Computed values

1. Mg2Sn5 (100) (P4/mbm, tetragonal), 15.6 Å film: OFR2 computed band gap 0.00 eV